Q: What does DFT-r2SCAN give for Ni3Zn (space group I4/mmm, No. 139)?
A: The density of states within about 0.2 eV of the Fermi level is 0.688 states/eV per atom, the spin polarisation near the Fermi level is -51.78 % and the largest spin moment on one atom is 0.479 μB.

Q: What does DFT-r2SCAN give for BiTiF6 (space group R-3, No. 148) (+0.75% uniaxial strain parallel to [0001])?
A: The density of states within about 0.2 eV of the Fermi level is 0.654 states/eV per atom, the spin polarisation near the Fermi level is 100 %, the largest spin moment on one atom is 0.899 μB, the energy relative to the unstrained cell is 0.187 meV/atom and the uniaxial stress, positive in tension is 0.246 GPa.

Task: estimate the DFT-PBEsol result for ZrTiVN3 (space group P3m1).
Answer: density of states within about 0.2 eV of the Fermi level 0.515 states/eV per atom

Task: estimate the DFT-r2SCAN result for TiNb2Ru4Al (space group R-3m, No. 166) (+2% biaxial strain parallel to (0001), zero out-of-plane strain).
Answer: density of states within about 0.2 eV of the Fermi level 0.482 states/eV per atom, energy relative to the unstrained cell 19.81 meV/atom and mean in-plane stress, positive in tension 10.08 GPa

Q: What does DFT-PBEsol give for Au2InBS4 (space group I-4, No. 82)?
A: The density of states within about 0.2 eV of the Fermi level is 0.051 states/eV per atom.

Q: What does TASK give for La2Pt4InSi3 (space group P-4m2) (+1% biaxial strain in the (001) plane)?
A: The density of states within about 0.2 eV of the Fermi level is 0.423 states/eV per atom.

Task: estimate the HSEsol result for MnFe4Pt3 (space group Pmm2, No. 25) (fixed MnFe4Ni3 cell) (remark: doubtful: the cell isn't fully relaxed).
Answer: density of states within about 0.2 eV of the Fermi level 0.299 states/eV per atom, spin polarisation near the Fermi level -34.98 % and largest spin moment on one atom 3.770 μB

Task: estimate the DFT-r2SCAN result for WAlO4 (space group Cmmm) (+0.75% biaxial strain in the (001) plane).
Answer: density of states within about 0.2 eV of the Fermi level 0.164 states/eV per atom, energy relative to the unstrained cell 1.858 meV/atom and mean in-plane stress, positive in tension 3.927 GPa

Task: estimate the DFT-PBEsol result for Co2Pt3 (space group C2/m, No. 12).
Answer: density of states within about 0.2 eV of the Fermi level 1.090 states/eV per atom, spin polarisation near the Fermi level -48.82 % and largest spin moment on one atom 1.895 μB

Q: What does HSE12 give for NiAgAs (space group F-43m, No. 216)?
A: The density of states within about 0.2 eV of the Fermi level is 0.382 states/eV per atom and the mean Fermi velocity is 10.09 10⁵ m/s.

Task: estimate the r2SCAN+rVV10 result for MoCo5Al2 (space group R-3m, No. 166) (remark: doubtful).
Answer: density of states within about 0.2 eV of the Fermi level 0.549 states/eV per atom, spin polarisation near the Fermi level -11.92 % and largest spin moment on one atom 2.159 μB

Task: estimate the DFT-r2SCAN result for SiGe8C (space group R3m) (remark: doubtful: the k-mesh, or the interpolation on it, may be too coarse).
Answer: density of states within about 0.2 eV of the Fermi level 0.060 states/eV per atom